Computed values

transition-state theory on PBEsol with r2SCAN+rVV10's prefactor gives a single Bi adatom at a B step (with a triangular microfacet) of Cu(111) (remark: the same calculation in r2SCAN+rVV10 missed its lab check on barriers; the prefactor is assumed, and may be tenfold off; only a scale, as the barrier is under 3 kT) a rate constant k(25 °C) per path for descent of the step by the exchange mechanism of 1.2e+11 s⁻¹, a rate constant k(100 °C) per path for descent of the step by the exchange mechanism of 1.9e+11 s⁻¹, a rate constant k(250 °C) per path for descent of the step by the exchange mechanism of 3e+11 s⁻¹ and a rate constant k(400 °C) per path for descent of the step by the exchange mechanism of 4e+11 s⁻¹.
r2SCAN+rVV10//rev-vdW-DF2 gives H adatom on Si-terminated IrSi(011) (axes b < a < c) at an Si precoverage of 15.3 nm⁻² (simulation cell of 1.57 nm² in the surface plane) (remark: the same calculation in rev-vdW-DF2 missed its lab check on clean surfaces; the surface itself rearranges; the layer is metastable) a ΔE_f (vs. H2(g)) of -0.90 eV and a weakening of adsorption relative to the clean surface (positive if weaker) of -0.37 eV.
DD-PBE0 on HSE06 geometries predicts that Li_Al–Ga_Al in wurtzite aluminium nitride (P63mc, #186) (charge +1, spin 3/2, about Cs symmetry, nucleus: Li with 4 N at 2.01 to 2.10 Å, part of the defect, 2.09 Å from the atom with the most spin) has a ⁷Li Fermi contact coupling A_iso of -3.44 MHz, a lithium-7 axial hyperfine parameter (A∥ − a_iso)/2 of -1.06 MHz, a C_Q(⁷Li) of 0.13 MHz and a spin density integrated over the atom's Voronoi cell of 0.125 electrons.
r2SCAN-D4//ωB97X-D3(BJ) gives the gas-phase protolysis Nb(CH3)3Cl2 + CH3OH → Nb(CH3O)(CH3)3Cl + HCl (remark: the same calculation in ωB97M-V missed its lab check on activation energies) a H(TS) − H(separated reactants) at 298 K on the singlet (S = 0) surface of 5.0 kJ/mol.